First-principles data

cubic CuF3 (space group Im-3, #204), Pt-on-Cu substitution (Pt(Cu)), on 1 of 8 sublattice sites by r2SCAN -> cell parameter a 7.338 Å, average bond length at the dopant site (6 nearest neighbors) 1.915 Å, change in average atomic volume 1.899 %